Simulation summary

compound	space group	system	theory	closest strontium–selenium distance, charge state 0 [Å]	magnitude of the Sr displacement from its lattice site for defect charge 0 [Å]
MgZn7Se8	F-43m	Sr on Mg's site, an ordered alloy	HSE06	2.83	0.04